First-principles data

[r2SCAN on HSE06 geometries] bixbyite Y2O3, point defect Zn_Y, charge -2, spin 1/2, on the Y site with 6 O at a mean 2.28 Å, about C1 symmetry, nucleus: Y with 6 O at 2.25 to 2.35 Å, 3.17 Å from the atom with the most spin (remark: this charge is never the stable one; the isotropic part lacks core polarization): isotropic part of the ⁸⁹Y hyperfine tensor = -17.5 MHz, ⁸⁹Y dipolar hyperfine coupling constant T (A∥ = A_iso + 2T) = -2.42 MHz
[harmonic transition-state theory on optB88-vdW//rev-vdW-DF2] Zn(C2H5)Cl* → ZnCl* + C2H5* on Ir(111) (remark: the same calculation in rev-vdW-DF2 missed its lab check on barriers; a bond is so stretched that an adsorbate may be little more than its pieces): base-10 logarithm of the forward reaction rate constant in s⁻¹ at 200 °C = 7.6, base-10 logarithm of the forward reaction rate constant in s⁻¹ at 300 °C = 8.2, base-10 logarithm of the forward reaction rate constant in s⁻¹ at 400 °C = 8.7